Calculated properties

Task: estimate the HSE06 result for the (001) surface of Ag2ZnSnTe4 in I-4 (ending in half a plane of AgZn over 2 Te, from the bulk band edges).
Answer: EA 4.37 eV